IrSnSe (P2_1/c, #14); r2SCAN; rms vibrational amplitude of Sn in the a direction at 298 K: 0.068 angstrom; Sn rms displacement from equilibrium along b, ⟨u_b²⟩^(1/2), at 298 K: 0.066 angstrom; Sn c-axis RMS displacement at 298 K: 0.068 angstrom; rms vibrational amplitude of Ir in the a direction at 298 K: 0.057 angstrom; Ir rms displacement from equilibrium along b, ⟨u_b²⟩^(1/2), at 298 K: 0.057 angstrom; Ir c-axis RMS displacement at 298 K: 0.058 angstrom
IrCrLaO6 (P-31c, #163); r2SCAN+U; O c-axis RMS displacement at 298 K: 0.098 angstrom; rms displacement of O perpendicular to c at 298 K: 0.088 angstrom